DFT results

Task: estimate the DFT-HSE06 result for tetragonal ordered Cd$_{0.5}$Zn$_{0.5}$V$_{2}$O$_{4}$ (No. 82).
Answer: largest atomic magnetic moment 1.52 μ_B, net magnetization 0.00 T and FM stabilisation energy against the most favourable competing order -19 meV per magnetic atom